Calculated properties

A 2D form of FeSe (ε_biax = +1.5% in plane) was studied in PBE (remark: doubtful), where its density of states within about 0.2 eV of the Fermi level equals 0.657 states/eV per atom, its energy relative to the unstrained cell equals 3.273 meV/atom and its mean in-plane stress, positive in tension equals 1.099 N/m. Within PBE, Dy6Fe7Ga8Al8 in I4/mmm is found to have a volume of 16.9 Å³ per atom. rhombohedral Sb (uniaxially strained by +0.75% along [0001]) was studied in PBE, where its energy relative to the unstrained cell equals 0.145 meV/atom and its uniaxial stress, positive in tension equals 0.216 GPa. Within PBE, Ge₇Sn in No. 156 is found to have a lowest optical phonon at the zone centre (negative if imaginary) of 40.37 cm⁻¹. Within PBEsol, MgZnSe2 in P3m1 is found to have a volume of 24.3 Å³ per atom. GeSnO4 in Cmmm (-1.5% uniaxial strain along [010]) was studied in PBEsol, where its lattice constant a equals 6.438 Å, its lattice constant b equals 6.464 Å, its lattice constant c equals 3.075 Å, its density equals 6.627 g/cm³, its mean distance to the nearest neighbour equals 1.925 Å and its shortest distance from Sn to its first shell of neighbours equals 2.041 Å. Within PBE, B3 MgO is found to have an energy relative to the rocksalt structure of 105.2 meV/atom. BiCuSeO in No. 129 (at 5 gigapascals) was studied in PBEsol (remark: without LO-TO splitting), where its highest zone-center phonon frequency equals 438 cm⁻¹. Within LDA, Mo₃VS₄Se₄ in No. 156 ((0001)-plane biaxial strain: +0.5%) is found to have a calculated band gap of 0.00 eV. Within PBE, MoGeSi in No. 63 ((010)-plane biaxial strain: +2%) is found to have a lattice constant a of 4.733 Å, a lattice constant b of 8.012 Å, a lattice constant c of 4.728 Å, a density of 7.287 g/cm³, a mean distance to the nearest neighbour of 2.634 Å and a shortest distance from Mo to its first shell of neighbours of 2.665 Å. cubic SrHfO3 in Pm-3m (at 4.5 GPa) was studied in rVV10, where its volume equals 14.0 Å³ per atom. GeSi₇ in No. 160 ((0001)-plane biaxial strain: +2%) was studied in GFN1-xTB (tight binding), where its hole mass (harmonic mean over directions) equals 0.309 m_e, its energy relative to the unstrained cell equals 9.340 meV/atom and its mean in-plane stress, positive in tension equals 3.217 GPa. Within PBE, Pt3IrSi4 in Pm is found to have a formation energy of -0.71 eV per atom. Within PBEsol, HfW3Mo2N6 in P-3m1 (at 4 GPa) is found to have a change in volume of -1.055 %. TiNiSi₄ in No. 22 (at 20 gigapascals) was studied in PBEsol, where its density of states within about 0.2 eV of the Fermi level equals 0.528 states/eV per atom. Within LDA, Pb3W2O9 in R-3c is found to have a mean electron effective mass of 1.62 electron masses.